compound & symmetry & system & theory & surface energy of the lowest termination of (211) [J/m²] & work function of the lowest termination of (211) [eV] \\
\hline
Ti3Si2 & P4/mbm & face: (2 1 1) & r2SCAN meta-GGA & 2.02 & 4.43 \\